crystal	system	theory	deformation potential constant for holes [eV]
hexagonal antiperovskite Ba3SbN	temperature: 600, bands: hse06, carriers: holes, doping: 19	strained cells' levels (r2SCAN, without spin-orbit coupling)	1.9